Calculated properties

With WC, we obtain for GaGeLu (space group P6̄m2, No. 187) an average DOS within approximately ±0.2 eV of the Fermi level of 0.296 states/eV per atom and a mean Fermi velocity ⟨vF⟩ of 6.374 10⁵ m/s. With PBEsol, we obtain for BiC₂GaSc₆ (space group P4/mmm, No. 123) (+3% axial strain along [001] at fixed cross-section) an average DOS within approximately ±0.2 eV of the Fermi level of 0.527 states/eV per atom, an E(ε) − E(0) of 10.70 meV per atom and a uniaxial stress (tension positive) of 6.213 GPa. With rSCAN, we obtain for LaRe₃Si₂ (space group P6/mmm, No. 191) (+1% (0001) biaxial strain) (remark: doubtful: the k-mesh, or the interpolation on it, may be too coarse) an average DOS within approximately ±0.2 eV of the Fermi level of 0.754 states/eV per atom. With PBEsol, we obtain for InLiO₂ (space group P4/mmm, No. 123) (P4mm symmetry prior to optimization) an average DOS within approximately ±0.2 eV of the Fermi level of 0.086 states/eV per atom and a relative energy E_rel (reference: P4/mmm structure) of -0.21 meV per atom. Calculations on Au₂BiSb (space group P4/mmm, No. 123) with PBEsol yield an average DOS within approximately ±0.2 eV of the Fermi level of 0.484 states/eV per atom and a mean Fermi velocity ⟨vF⟩ of 8.810 10⁵ m/s. Calculations on Al₄Co₃Ni (space group R3, No. 146) (-1% axial strain in the [112̄0] direction) with PBE yield an average DOS within approximately ±0.2 eV of the Fermi level of 0.764 states/eV per atom, an E(ε) − E(0) of 0.700 meV per atom and a uniaxial stress (tension positive) of -1.746 GPa. With PBEsol, we obtain for CoGe₆NiRu (space group P3m1, No. 156) an average DOS within approximately ±0.2 eV of the Fermi level of 0.497 states/eV per atom. With r2SCAN+rVV10, we obtain for CuSn (space group P6/mmm) (-1.2% biaxial strain in the (0001) plane) an average DOS within approximately ±0.2 eV of the Fermi level of 0.395 states/eV per atom, an E(ε) − E(0) of 1.902 meV per atom and an average in-plane stress (σxx + σyy)/2 (tensile > 0) of -0.933 GPa. With PBEsol, we obtain for C₂Ge₂Si₃Zr (space group Cmm2, No. 35) (at 5 GPa) an average DOS within approximately ±0.2 eV of the Fermi level of 0.234 states/eV per atom. Calculations on LiPd (space group Pm3̄m, No. 221) (with the lattice vectors of MgPd) with PBE yield an average DOS within approximately ±0.2 eV of the Fermi level of 0.319 states/eV per atom, a mean Fermi velocity ⟨vF⟩ of 7.747 10⁵ m/s, a polycrystalline shear modulus in the Voigt-Reuss-Hill approximation of 13.43 GPa, a polycrystalline Young's modulus (Hill) of 34.27 GPa, an elastic constant C11 of 31.87 GPa and an elastic constant C12 of 22.24 GPa. With PBE, we obtain for Al₄CoNi₂Ru (space group R3̄m, No. 166) an average DOS within approximately ±0.2 eV of the Fermi level of 0.472 states/eV per atom, a spin polarization near EF of 10.50 % and a maximum atom-resolved spin moment of 0.753 μ_B. Calculations on TiMoS4 (space group P-6m2) with optB88-vdW (remark: doubtful) yield an average DOS within approximately ±0.2 eV of the Fermi level of 0.183 states/eV per atom. With r2SCAN, we obtain for half-Heusler BiCuMg (space group F4̄3m, No. 216) an average DOS within approximately ±0.2 eV of the Fermi level of 0.151 states/eV per atom and a mean Fermi velocity ⟨vF⟩ of 7.631 10⁵ m/s. Calculations on Co₂IrNi (space group Pmmm, No. 47) (shear strain of +3.6% between the [010] and [001] directions) with PBE (remark: not the ground state) yield an average DOS within approximately ±0.2 eV of the Fermi level of 1.562 states/eV per atom, a mean Fermi velocity ⟨vF⟩ of 2.348 10⁵ m/s, a spin polarization near EF of -27.90 %, a maximum atom-resolved spin moment of 1.549 μ_B, an E(ε) − E(0) of 7.234 meV per atom and a shearing stress (τ) of 5.384 GPa. With PBE, we obtain for AlB₄GaMn₄ (space group C2/m, No. 12) (+1.5% biaxial strain parallel to (010), zero out-of-plane strain) an average DOS within approximately ±0.2 eV of the Fermi level of 0.559 states/eV per atom, a spin polarization near EF of 29.66 %, a maximum atom-resolved spin moment of 0.499 μ_B and an average in-plane stress (σxx + σyy)/2 (tensile > 0) of 7.641 GPa. With r2SCAN, we obtain for CuSi₂Zr (space group P4/nmm, No. 129) (-3% biaxial strain parallel to (001), zero out-of-plane strain) an average DOS within approximately ±0.2 eV of the Fermi level of 0.341 states/eV per atom, an E(ε) − E(0) of 32.04 meV per atom and an average in-plane stress (σxx + σyy)/2 (tensile > 0) of -11.87 GPa. With r2SCAN, we obtain for BiClFe (space group Pmn2₁, No. 31) an average DOS within approximately ±0.2 eV of the Fermi level of 0.441 states/eV per atom, a spin polarization near EF of 11.93 % and a maximum atom-resolved spin moment of 3.029 μ_B. Calculations on Fe₂O₆SnSr (space group P4/mmm, No. 123) with PBE yield an average DOS within approximately ±0.2 eV of the Fermi level of 0.306 states/eV per atom, a spin polarization near EF of -1.38 % and a maximum atom-resolved spin moment of 2.696 μ_B. With PBE, we obtain for Ni₃Pd (space group Cmmm, No. 65) (at 4 GPa) (remark: doubtful: the average over energy may be far from the value at the Fermi level itself, and can even change the other way) an average DOS within approximately ±0.2 eV of the Fermi level of 1.411 states/eV per atom. With PBEsol, we obtain for GeNbSiTi (space group Pmmm, No. 47) an average DOS within approximately ±0.2 eV of the Fermi level of 0.612 states/eV per atom and a mean Fermi velocity ⟨vF⟩ of 4.585 10⁵ m/s. With PBE, we obtain for Ni₂PdPtSi₄ (space group Pm, No. 6) (-2% (001) biaxial strain) an average DOS within approximately ±0.2 eV of the Fermi level of 0.327 states/eV per atom, an E(ε) − E(0) of 8.866 meV per atom and an average in-plane stress (σxx + σyy)/2 (tensile > 0) of -5.230 GPa. Calculations on Al₄AsP₃ (space group R3̄m, No. 166) with PBE yield an average DOS within approximately ±0.2 eV of the Fermi level of 0.292 states/eV per atom. Calculations on HgSeSnTe (space group R3m, No. 160) with PBE+D3(BJ) (remark: doubtful) yield an average DOS within approximately ±0.2 eV of the Fermi level of 0.176 states/eV per atom. Calculations on N₅Nb₄Ta (space group I4/mmm, No. 139) with optB86b-vdW yield an average DOS within approximately ±0.2 eV of the Fermi level of 0.475 states/eV per atom. Calculations on NiPt₂Si₄Zr (space group Pm, No. 6) (+2.4% axial strain along [001] at fixed cross-section) with PBEsol yield an average DOS within approximately ±0.2 eV of the Fermi level of 0.552 states/eV per atom, an E(ε) − E(0) of 5.251 meV per atom and a uniaxial stress (tension positive) of 4.469 GPa. With PBE, we obtain for CoNiSi (space group P3m1) an average DOS within approximately ±0.2 eV of the Fermi level of 0.728 states/eV per atom. Calculations on Bi3Sb (space group Cm) with optB88-vdW (remark: doubtful) yield an average DOS within approximately ±0.2 eV of the Fermi level of 0.087 states/eV per atom. With LDA, we obtain for Hf2VS6 (space group C2/m) (+3.6% biaxial strain in the (010) plane) an average DOS within approximately ±0.2 eV of the Fermi level of 0.478 states/eV per atom, a spin polarization near EF of 89.75 % and a maximum atom-resolved spin moment of 0.950 μ_B. With r2SCAN+rVV10, we obtain for Ti2ZrNbSi4 (space group Pm) an average DOS within approximately ±0.2 eV of the Fermi level of 0.437 states/eV per atom. Calculations on AuBiSe2 (space group P3m1) (at 2 GPa) with PBEsol yield an average DOS within approximately ±0.2 eV of the Fermi level of 0.282 states/eV per atom. With r2SCAN, we obtain for CoNi₂Si₆ (space group Immm, No. 71) (-0.5% (001) biaxial strain) an average DOS within approximately ±0.2 eV of the Fermi level of 0.118 states/eV per atom. Calculations on ZnSnN2 (space group P-6m2) with optB88-vdW yield an average DOS within approximately ±0.2 eV of the Fermi level of 0.256 states/eV per atom and a mean Fermi velocity ⟨vF⟩ of 2.914 10⁵ m/s.